compound	space group	system	theory	total spin magnetic moment of the cell [μB]	maximum local spin moment [μB]
Cs2Sr2AsSb	P4mm	neutral Cs vacancy (9-fold site), 24-atom cell	DFT-HSE06	1	0.104